Calculated properties

compound & space group & method & modulus of rigidity [GPa] & modulus of elasticity [GPa] \\
\hline
Th$_3$IrSe$_2$ & C2/m, monoclinic & r2SCAN meta-GGA & 37 & 96 \\
AgMnO$_2$ & C2/m, monoclinic & r2SCAN+U & 36 & 98 \\
BeTe & Fm-3m & r2SCAN meta-GGA & 41 & 103 \\
AgGa$_5$Te$_8$ & P$\bar{4}$2m, tetragonal & r2SCAN+rVV10 & 18 & 47 \\
MoMn$_2$B$_4$ & Immm, orthorhombic & r2SCAN meta-GGA & 205 & 488 \\
Sc$_3$Pd$_5$ & Cmmm, orthorhombic & r2SCAN meta-GGA & 27 & 77 \\
LiTiSi$_2$O$_6$ & C2/c, monoclinic & r2SCAN meta-GGA & 62 & 159 \\
Mg$_2$CdZn$_2$Te$_5$ & C2, monoclinic & r2SCAN+rVV10 & 17 & 45 \\
Hf$_2$Sn & P6$_3$/mmc, hexagonal & r2SCAN+rVV10 & 63 & 162 \\
Ta$_5$Re$_3$ & P4/mmm, tetragonal & r2SCAN meta-GGA & 143 & 365 \\
Zr$_3$Mn$_4$Ge$_4$ & Immm, orthorhombic & r2SCAN meta-GGA & 76 & 185 \\
pyrite-type nickel disulphide & - & r2SCAN meta-GGA & 70 & 168 \\
YAgO$_2$ & P6$_3$/mmc, hexagonal & r2SCAN meta-GGA & 31 & 84 \\
ScTcSn$_4$ & I4/mcm, tetragonal & r2SCAN meta-GGA & 62 & 153 \\
Li$_3$Al$_2$CrO$_6$ & C2/m, monoclinic & r2SCAN+U & 106 & 258 \\
Ag$_2$BiCuSe$_4$ & I$\bar{4}$, tetragonal & DFT (PBEsol) & 11 & 32 \\
Ga$_5$P$_3$Se$_3$ & Cc, monoclinic & r2SCAN+rVV10 & 39 & 96 \\
CsGdBeTe3 & Cmcm & r2SCAN meta-GGA & 10 & 25 \\
cubic antiperovskite Sr$_3$SnO & - & r2SCAN meta-GGA & 40 & 95 \\
MgAl$_2$Ge$_2$ & P$\bar{3}$m1, trigonal & r2SCAN meta-GGA & 38 & 96 \\
Ag$_2$In$_2$TeSe$_3$ & C2, monoclinic & r2SCAN+rVV10 & 13 & 35 \\
La$_2$GdO$_3$ & P$\bar{3}$m1, trigonal & r2SCAN meta-GGA & 71 & 182 \\
TaBSe & P$\bar{3}$m1, trigonal & r2SCAN+rVV10 & 42 & 106 \\
Ca$_2$Bi$_2$O$_5$ & P$\bar{1}$, triclinic & r2SCAN+rVV10 & 30 & 77 \\
Pr$_2$NiO$_4$ & I4/mmm, tetragonal & r2SCAN+U & 83 & 214 \\
YAB (yttrium aluminium borate) & R32, rhombohedral & r2SCAN meta-GGA & 92 & 239 \\
BaTb2Se4 & Pnma & r2SCAN meta-GGA & 29 & 74 \\
PrPdSn & P$\bar{6}$2m, hexagonal & r2SCAN meta-GGA & 44 & 114 \\
Sc$_2$NiSi & Amm2, orthorhombic & r2SCAN+rVV10 & 52 & 134 \\
LiBaYTe3 & Cmcm & r2SCAN meta-GGA & 18 & 46 \\
Gd$_2$AsO$_5$ & P$\bar{1}$, triclinic & r2SCAN meta-GGA & 41 & 104 \\
Sr$_4$Cu$_2$O$_7$ & Cmmm, orthorhombic & r2SCAN+rVV10 & 34 & 86 \\